Calculations on BaMgS2O8 (R-3) with r2SCAN+D3(BJ) (remark: doubtful: it includes the strain energy of another functional's geometry) yield a formation energy of -2.3 eV atom⁻¹. Calculations on hafnium nitride (HfN) (P6₃/mmc, #194) with MACE-MPA-0 (machine-learned potential) yield a formation energy of -1.8 eV atom⁻¹. As measured, HfN (cubic, Fm-3m) has a formation enthalpy of -88.24 kcal/mol. Calculations on Cu₃Na₃P₂SSe₇ (P1, #1) with PET-OMat-S+D3(BJ) (machine-learned potential) yield a formation energy of -0.4 eV atom⁻¹. Calculations on CN₆Nb₅V₂ (P3m1, #156) with rSCAN (remark: doubtful: it includes the strain energy of another functional's geometry) yield a formation energy of -1.2 eV atom⁻¹.